Computed values

Formula; Space group; System; Theory; Remark; max. displacement of host atoms [Å]
rock-salt HfN; Fm-3m, cubic; neutral B interstitial, 32-site supercell; PBEsol; -; 1.488
hexagonal NaLiBa6N2; P-6m2, hexagonal; neutral interstitial Ba, 30-site supercell; PBEsol; -; 3.938
rhombohedral Hf3ZrMoWN6; R3, rhombohedral; neutral Zr-site vacancy, 48-site supercell; r2SCAN; doubtful: the cell's symmetry or starting geometry may have kept it from a lower structure; 0.261
Mg2GeSiO6; R3; neutral Ge interstitial, 40-atom cell; PBE; -; 0.490